DFT results

[PET-MAD-S 1.6 (machine-learned potential)] Zr3HfTi2Pd6 (space group Cmmm): formation energy = -0.57 eV per atom
[PBEsol] pentacopper silicide (space group P-62m): formation energy = -0.09 eV per atom
[r²SCAN+D3(BJ)] Mo2NbS2Se4 (space group Cm), nanosheet, thickness 1 layer: formation energy = -0.83 eV per atom
[r2SCAN] Ba3Mg2Sr3 (space group Immm): formation energy = -0.02 eV per atom
[r²SCAN+SOC] Pt2PdSi4 (space group R-3m) (remark: doubtful: it includes the strain energy of another functional's geometry): formation energy = -0.47 eV per atom
[LDA] AgCuHgS2Se2Sn (space group P1) (remark: doubtful: it includes the strain energy of another functional's geometry): formation energy = -0.27 eV per atom
[SCAN] SnCd2HgSe4 (space group I-4) (remark: doubtful: it includes the strain energy of another functional's geometry): formation energy = -0.39 eV per atom
[HSE06] Al5Co2NiRu2 (space group R-3m) (remark: doubtful: it includes the strain energy of another functional's geometry): formation energy = -0.73 eV per atom
[SevenNet-l3i5 (machine-learned potential)] W2Se3Te (space group Pm), sheet, 1 layer (remark: doubtful: it includes the strain energy of another functional's geometry): formation energy = -0.40 eV per atom
[PET-OMat-S (machine-learned potential)] GeNi3RuSi (space group Pm): formation energy = -0.38 eV per atom
[r2SCAN] Ag3BiCd2O6 (space group C2/m): formation energy = -0.81 eV per atom
[PBEsol] Ca2O10Pb3Ti (space group P-1): formation energy = -1.88 eV per atom
[rMS-RPBEl] lithium hexachloroiridate(IV) (space group R-3) (remark: doubtful: it includes the strain energy of another functional's geometry): formation energy = -0.91 eV per atom
[PBEsol] Li2O6TeTi (space group R3): formation energy = -2.03 eV per atom
[r²SCAN+SOC] C4NbTa2W (space group R3m) (remark: doubtful: it includes the strain energy of another functional's geometry): formation energy = -0.48 eV per atom
[r2SCAN] In8Sn3 (space group C2/m): formation energy = 0.06 eV per atom
[HSE06] AlPd2Sr (space group Pmmn) (remark: doubtful: it includes the strain energy of another functional's geometry): formation energy = -0.90 eV per atom
[r2SCAN] cesium copper tribromide (space group I4/mmm): formation energy = -1.22 eV per atom
[LDA] BaCaSe4Ti (space group P21/m) (remark: doubtful: it includes the strain energy of another functional's geometry): formation energy = -1.62 eV per atom
[vdW-DF-cx] Pb6S2Se3Te (space group Cm) (remark: doubtful: it includes the strain energy of another functional's geometry): formation energy = -0.56 eV per atom
[HSE06] AsB5N4 (space group Imm2): formation energy = -0.55 eV per atom
[HSE06] Ga2N3Ti5 (space group R-3m): formation energy = -1.40 eV per atom
[SCAN] AsMgPSi (space group Cc) (remark: doubtful: it includes the strain energy of another functional's geometry): formation energy = -0.46 eV per atom
[WC] Al6Co2Pt2RhRu (space group I4mm) (remark: doubtful: it includes the strain energy of another functional's geometry): formation energy = -0.82 eV per atom